VRh (space group P4/mmm) by WC+SOC -> N(E) within ~0.2 eV of EF 1.094 states/eV per atom, average band velocity magnitude at EF 4.346 10⁵ m/s
monoclinic PtVGe (space group P2_1/m, #11), ε_biax = +4.5% in the (100) plane by r2SCAN+SOC -> N(E) within ~0.2 eV of EF 0.582 states/eV per atom
BaMg3La2 (space group P4/mmm), -4.5% uniaxial strain along [110], other dimensions held by OFR2 -> N(E) within ~0.2 eV of EF 0.927 states/eV per atom, E_strain 14.86 meV atom⁻¹, stress along the uniaxial loading direction (positive for tension) -3.078 GPa
orthorhombic PdPtRuW (space group Pmmm, #47) by HSE -> N(E) within ~0.2 eV of EF 0.520 states/eV per atom, average band velocity magnitude at EF 4.480 10⁵ m/s
trigonal Zn2Ni2NbTi (space group P-3m1, #164), +1% strain applied along the [1-100] axis by r²SCAN -> N(E) within ~0.2 eV of EF 0.425 states/eV per atom, E_strain 0.932 meV atom⁻¹, stress along the uniaxial loading direction (positive for tension) 2.266 GPa
hexagonal molybdenum monoarsenide (space group P-6m2, #187), -1% strain applied along the [0001] axis by rSCAN -> N(E) within ~0.2 eV of EF 0.447 states/eV per atom, average band velocity magnitude at EF 5.464 10⁵ m/s, E_strain 1.636 meV atom⁻¹, stress along the uniaxial loading direction (positive for tension) -3.317 GPa
NbVC (space group Cmmm) by AM05 -> N(E) within ~0.2 eV of EF 0.637 states/eV per atom
ZrTiRu (space group I4mm) by WC -> N(E) within ~0.2 eV of EF 0.964 states/eV per atom, average band velocity magnitude at EF 2.939 10⁵ m/s